RhNiSi2Ge2 [No. 8] by DFT (PBEsol) → density of states within about 0.4 eV of the Fermi level 0.304 states/eV per atom, energy of mixing from RhNiSi4 and RhNiGe4 in the R-3m structure 33.02 meV/atom
SrPt2As2(010) [No. 14], t_film = 6.7 Å by mBEEF → density of states within about 0.4 eV of the Fermi level 0.557 states/eV per atom
MgRh4Zn2In [No. 123], neutral indium-on-zinc antisite (site 2 of 2), cell size N_atoms = 32 by HSE06 hybrid DFT → density of states within about 0.4 eV of the Fermi level 0.308 states/eV per atom
Au6Zn8Ga [No. 148] by DFT (PBEsol) → density of states within about 0.4 eV of the Fermi level 0.264 states/eV per atom, shear modulus (Hill average) 26.73 GPa, Young's modulus (Hill average) 74.41 GPa, elastic constant C11 149.0 GPa, elastic constant C12 99.44 GPa, elastic constant C13 89.89 GPa
Y2Pd5Ag [No. 139] by r2SCAN meta-GGA → density of states within about 0.4 eV of the Fermi level 0.166 states/eV per atom
Sr2MgGa3Sn4 [No. 21], bismuth atom occupying a tin lattice site (site 1 of 3), 1 in every 12 substituted by TM → density of states within about 0.4 eV of the Fermi level 0.354 states/eV per atom
Ba2LaHfO6 [No. 12], niobium atom occupying a hafnium lattice site, 1 in every 4 substituted by optB88-vdW → density of states within about 0.4 eV of the Fermi level 0.854 states/eV per atom
PdS2 [No. 58] by DFT (PBEsol) → density of states within about 0.4 eV of the Fermi level 0.549 states/eV per atom
ZrIBr2 [No. 40] by DFT-LDA → density of states within about 0.4 eV of the Fermi level 0.563 states/eV per atom
Cr3Se4 [No. 2], vanadium atom occupying a chromium lattice site (site 1 of 2), 1 in every 12 substituted by r2SCAN+rVV10 → density of states within about 0.4 eV of the Fermi level 0.266 states/eV per atom, spin polarisation near the Fermi level 13.22 %, net spin moment of the cell 0.971 μB, largest spin moment on one atom 3.333 μB
Ir3Si [No. 140], magnesium atom occupying an iridium lattice site (13-fold site), 1 in every 24 substituted by r2SCAN meta-GGA → density of states within about 0.4 eV of the Fermi level 0.530 states/eV per atom
Y3CuO [No. 63] by r2SCAN meta-GGA → density of states within about 0.4 eV of the Fermi level 0.744 states/eV per atom
La2Au4GaGe3 [No. 115], silicon atom occupying a gallium lattice site, 1 in every 4 substituted by r2SCAN meta-GGA → density of states within about 0.4 eV of the Fermi level 0.349 states/eV per atom
ordered LaIr2Ge0.5Si1.5 [No. 115], neutral silicon-site vacancy (5-fold site), cell size N_atoms = 30 by HSE06 hybrid DFT → density of states within about 0.4 eV of the Fermi level 0.377 states/eV per atom
YHfNi2Al4 [No. 38], neutral yttrium-site vacancy, cell size N_atoms = 32 by r2SCAN meta-GGA → density of states within about 0.4 eV of the Fermi level 0.422 states/eV per atom
WPd12Sn3 [No. 123], neutral tungsten-on-tin antisite (site 2 of 2), cell size N_atoms = 32 by DFT (PBEsol) → density of states within about 0.4 eV of the Fermi level 0.678 states/eV per atom
Ti8Co3Ni [No. 12] by DFT (PBEsol) (remark: doubtful: it relaxed to a cell whose proportions differ from the given one's by over 8%) → density of states within about 0.4 eV of the Fermi level 0.982 states/eV per atom, spin polarisation near the Fermi level -0.05 %, highest zone-centre vibration of the computed cell 329.6 cm⁻¹, largest spin moment on one atom 0.166 μB, energy of mixing from Ti2Co and Ti2Ni in the I4/mmm structure 0.676 meV/atom
HfW3C4 [No. 2] by DFT (PBEsol) → density of states within about 0.4 eV of the Fermi level 0.354 states/eV per atom
Ag2F5 [No. 15] by r2SCAN meta-GGA (remark: doubtful: it relaxed to a cell whose proportions differ from the given one's by over 8%) → density of states within about 0.4 eV of the Fermi level 0.349 states/eV per atom
Hf2Ti5N7 [No. 166], phosphorus atom occupying a nitrogen lattice site (site 4 of 4), x_P = 14.3% by DFT-LDA → density of states within about 0.4 eV of the Fermi level 0.431 states/eV per atom
NaBa2Ta3O9 [No. 164], sulfur atom occupying an oxygen lattice site (4-fold site), 1 in every 18 substituted by DFT-LDA → density of states within about 0.4 eV of the Fermi level 0.207 states/eV per atom
NiCu11Sn4 [No. 25] by AM05 → density of states within about 0.4 eV of the Fermi level 0.304 states/eV per atom
Hf4GaC2Se [No. 187], silicon atom occupying a gallium lattice site, 1 in every 4 substituted by r2SCAN meta-GGA → density of states within about 0.4 eV of the Fermi level 0.243 states/eV per atom
InBi4Te7 [P-3m1], neutral Te-on-Bi antisite (site 1 of 2), 36-atom cell by HSE06+D3(BJ) (remark: doubtful: the average over energy may be far from the value at the Fermi level itself, and can even change the other way) → density of states within about 0.4 eV of the Fermi level 0.166 states/eV per atom